DFT results

Task: estimate the PBE result for rhombohedral Ca$_{2}$Zn$_{3}$Se$_{2}$Te$_{3}$ (space group R3m).
Answer: enthalpy of formation -0.9 eV/atom

Q: What does LAK give for tetragonal Pb$_{2}$MnCdO$_{4}$ (space group P4/mmm) (remark: doubtful: it includes the strain energy of another functional's geometry)?
A: The enthalpy of formation is -1.4 eV/atom.

Task: estimate the PBE+U result for orthorhombic K$_{2}$NiGaF$_{7}$ (space group Imma).
Answer: enthalpy of formation -2.9 eV/atom

Q: What does revPBE give for trigonal HfZrWSe$_{6}$ (space group P3m1) (remark: doubtful: it includes the strain energy of another functional's geometry)?
A: The enthalpy of formation is -0.9 eV/atom.

Task: estimate the PBE result for monoclinic GeHf$_{2}$N$_{4}$ (space group Pm) (remark: doubtful: it includes the strain energy of another functional's geometry).
Answer: enthalpy of formation -1.0 eV/atom

Task: estimate the RPBE result for rhombohedral Ag$_{4}$Te$_{3}$ (space group R-3m) (remark: doubtful: it includes the strain energy of another functional's geometry).
Answer: enthalpy of formation 0.0 eV/atom

Task: estimate the PBE+U result for CoNi6O8 (space group I4/mmm).
Answer: enthalpy of formation -1.2 eV/atom

Task: estimate the r²SCAN+rVV10 result for rhombohedral V$_{2}$WTi$_{2}$C$_{5}$ (space group R-3m) (remark: doubtful: it includes the strain energy of another functional's geometry).
Answer: enthalpy of formation -0.7 eV/atom

Q: What does PET-OMAD-S (machine-learned potential) give for hexagonal ScH$_{2}$Cl (space group P6/mmm)?
A: The enthalpy of formation is -1.0 eV/atom.

Q: What does PBE+U give for BaCo2F8 (space group I4/mmm)?
A: The enthalpy of formation is -2.7 eV/atom.

Task: estimate the r2SCAN result for cubic BaSrZrHfO$_{6}$ (space group F-43m).
Answer: enthalpy of formation -3.7 eV/atom

Q: What does PET-OMat-S (machine-learned potential) give for orthorhombic TaNbMo$_{2}$Al$_{12}$ (space group Pmmm)?
A: The enthalpy of formation is -0.3 eV/atom.

Task: estimate the LDA result for cubic Ba$_{2}$SbTaO$_{6}$ (space group Fm-3m).
Answer: enthalpy of formation -2.8 eV/atom

Task: estimate the r2SCAN result for monoclinic Ge$_{2}$SiC (space group Cm).
Answer: enthalpy of formation 0.5 eV/atom

Q: What does PBE give for tetragonal FeCoNi$_{6}$ (space group P4/mmm)?
A: The enthalpy of formation is 0.0 eV/atom.

Task: estimate the PBEsol result for TaNb4N5 (space group C2/m).
Answer: enthalpy of formation -1.2 eV/atom

Q: What does PBEsol give for orthorhombic Zn$_{2}$SeTe (space group Amm2) (remark: doubtful: it includes the strain energy of another functional's geometry)?
A: The enthalpy of formation is -0.3 eV/atom.

Q: What does MACE-MPA-0 (machine-learned potential) give for orthorhombic La$_{2}$PdPtSi$_{4}$ (space group Amm2)?
A: The enthalpy of formation is -0.8 eV/atom.

Q: What does MACE-MPA-0 (machine-learned potential) give for BaCaTiO4 (space group I4mm)?
A: The enthalpy of formation is -3.1 eV/atom.

Q: What does SevenNet-l3i5 (machine-learned potential) give for orthorhombic MnFeCoNi (space group Pmmm) (remark: doubtful: it relaxed to a cell whose proportions differ from the given one's by over 8%)?
A: The enthalpy of formation is 0.0 eV/atom.

Q: What does PET-MAD-S 1.6 (machine-learned potential) give for Ta2F (space group C2/m)?
A: The enthalpy of formation is -1.0 eV/atom.

Task: estimate the PBEsol result for orthorhombic ZrNiSi$_{2}$ (space group Pmm2).
Answer: enthalpy of formation -0.6 eV/atom

Q: What does PBEsol give for tetragonal WVN$_{2}$ (space group P4/mmm) (remark: doubtful)?
A: The enthalpy of formation is -0.6 eV/atom.

Q: What does PET-OMat-S (machine-learned potential) give for trigonal Mg$_{3}$SiGe$_{2}$N$_{6}$ (space group P31m) (P31m atomic arrangement with 33% mixed pairs)?
A: The enthalpy of formation is -0.6 eV/atom.

Task: estimate the SevenNet-l3i5 (machine-learned potential) result for monoclinic Cd$_{4}$CuGaO$_{6}$ (space group P2/m).
Answer: enthalpy of formation -1.0 eV/atom

Task: estimate the PBEsol result for trigonal CuSbSe$_{2}$ (space group P3m1).
Answer: enthalpy of formation 0.0 eV/atom
In experiments on CuSbSe2 (Pnma), the formation enthalpy is -98.5 kJ/mol (298 K, EMF).

Q: What does r2SCAN give for hexagonal WO$_{3}$ (space group P6/mmm) (remark: doubtful: it includes the strain energy of another functional's geometry)?
A: The enthalpy of formation is -2.2 eV/atom.
Experimentally, WO3 (yellow, P21/c) has a formation enthalpy of -840 kJ/mol (298 K).

Q: What does PBE give for tetragonal BaSrF$_{4}$ (space group P4/mmm)?
A: The enthalpy of formation is -3.9 eV/atom.

Task: estimate the rVV10 result for hexagonal SnReS$_{4}$ (space group P-6m2).
Answer: enthalpy of formation -0.2 eV/atom

Q: What does LDA give for trigonal HfTeSe (space group P3m1)?
A: The enthalpy of formation is -1.1 eV/atom.

Task: estimate the PBE result for orthorhombic Sn$_{2}$BiTaO$_{6}$ (space group Pmm2) (remark: doubtful: it includes the strain energy of another functional's geometry).
Answer: enthalpy of formation -1.6 eV/atom

Task: estimate the LDA result for Sn2ZrTiO6 (space group Pmm2).
Answer: enthalpy of formation -2.7 eV/atom